Computed values

cubic zirconium tungstate in P2₁3, no. 198 by r2SCAN => magnetic moment 0.00 μB per atom